According to PET-OMat-S (machine-learned potential), ordered ZrCuSi0.75Ge0.25As [I-42m] has a volume of 16.4 Å³/atom.

At the DFT-PBEsol level, the (110) surface plane of NpS (neptunium monosulfide) [Fm-3m] (9.6 Å thick) shows a surface energy γ of 1.57 J/m2.

According to DFT-r2SCAN, AlBaGa3O7 [P6_3] has a heat of formation of -2.57 eV per atom.

At the DFT-r2SCAN level, Cl5Cs2MoO [I4mm] shows a heat of formation of -1.89 eV per atom.

According to DFT-r2SCAN, the (110) AgSr5Zn4 surface [P4/mmm] (5.4 Å thick) has a mean NN distance of 3.002 Å, a z_max − z_min of the slab's atomic positions of 4.141 Å and a shortest interatomic contact of 2.739 Å.

According to DFT-HSE06, the (010) Al2AsInSb2 surface [Imm2] (12.9 Å thick) has a CBM depth below vacuum of 4.03 eV.

At the DFT (LDA) level, the (11-20) C2Ga2Mo3V surface [P3m1] (7.5 Å thick) shows a work function φ of 4.39 eV.

According to DFT (LDA), InGa3N2As2 [Pm] has a D(E) averaged from about 0.4 eV below to about 0.4 eV above E_F of 0.109 states/eV per atom.

According to HSEsol, the (110) surface of InCu3O2 [Cmce] (4.6 Å film) has a computed E_g^dir of 1.961 eV.

According to DFT-PBEsol, Ag3Au2In16Ni3 [I222] has a computed VBM–CBM gap of 0.00 eV.

According to r2SCAN+D3(BJ), a two-dimensional (2D) nanosheet of HRhS2 [Pmn2_1] (N = 3 layers) has a CBM depth below vacuum of 4.92 eV.

According to r2SCAN+rVV10+SOC, a neutral Rh vacancy in YRhAl5 [P4/mmm] (56-atom cell, from the pure elements) (remark: doubtful) has a defect formation energy of 4.09 eV.